Th3P4-type La₃Te₄, geometry optimized at the r²SCAN+rVV10 level / HISS / calculated band gap: 0.0 eV